DFT results

compound	space group	functional	result
BaIrGe2	Cmcm	r2SCAN	Ba 5p PDOS per atom integrated over occupied states 6.0; centroid of the occupied Ba 5p PDOS (EF = 0) -13.12 eV; Ir 5d PDOS per atom integrated over occupied states 8.2; centroid of the occupied Ir 5d PDOS (EF = 0) -2.60 eV; Ge 4s PDOS per atom integrated over occupied states 1.6; centroid of the occupied Ge 4s PDOS (EF = 0) -8.53 eV
Y6MgIn	P4/mmm	r2SCAN	orbital-resolved DOS at EF for Y 4d (eV⁻¹ per Y atom) 1.04; orbital-resolved DOS at EF for In 5s (eV⁻¹ per In atom) 0.013; orbital-resolved DOS at EF for In 5p (eV⁻¹ per In atom) 0.22
EuNbO3	Imma	r2SCAN	unscreened Drude plasma energy 4.24 eV; lowest plasmon energy 2.34 eV; width of the transparency window above the plasmon 0.00 eV; −ε′/ε″ (633 nm) 0.63; solar absorptance of an opaque sample 52 %; luminous transmittance T_lum for a 10 nm thin film 82 %
Ga2Al5	R-3m	r2SCAN	average Bader volume per Ga atom 18.7 Å^3; average Bader volume per Al atom 15.9 Å^3
Pt4Au	R-3m	r2SCAN	single-crystal elastic constant C11 331 GPa; single-crystal elastic constant C12 209 GPa; single-crystal elastic constant C13 202 GPa; single-crystal elastic constant C33 306 GPa; single-crystal elastic constant C44 27.9 GPa; single-crystal elastic constant C14 -5.6 GPa
MgVRhIr	F-43m	r2SCAN	real part ε1 of the complex permittivity for 633 nm light 3.6; imaginary part of the dielectric function at 633 nm 25
K2AmCl8	C2/m	r²SCAN+rVV10 shifted to the HSE06 gap	theoretical absorption edge offset above Eg 0.09 eV; optical absorption edge at 10 μm⁻¹ (direct transitions only) 4.11 eV; optical absorption coefficient for vertical transitions at a wavelength of 589 nm 4.2 per μm; theoretical maximum power conversion efficiency of a 0.5 μm thick solar cell from direct absorption 22.5 %
RhPd14Zn	Amm2	r2SCAN	volume 14.8 Å^3/atom